First-principles data

Crystal, Symmetry, Case, Functional, Remark, m_e* [m₀]
ordered MgSe0.25Te0.75, I-42m, -, PBEsol, -, 0.19
strontium aluminum titanium oxide (SrAl2TiO6), P4/mmm, with the lattice vectors of SrAl2ZrO6, PBE, -, 0.91
ordered CuCl0.5I0.5, P3m1, -, LDA (VWN), -, 0.17
Fe2GeS2Se, Pc, "-2.4% [001] uniaxial strain, lateral dimensions fixed", AM05, -, 1.02
strontium aluminum niobium oxide (Sr2AlNbO6), P4/mmm, under biaxial strain of -2% in the (100) plane, r2SCAN, doubtful, 0.43
ordered SnS0.5Se1.5, P-3m1, external pressure of 0.5 GPa, r2SCAN+D3(BJ), -, 0.34
K2HF, P4/mmm, under biaxial strain of +3% in the (110) plane, r2SCAN, -, 0.75
scandium zinc gallium oxide (ScZnGaO4), R3m, with the lattice vectors of ScZnAlO4, LDA, -, 0.37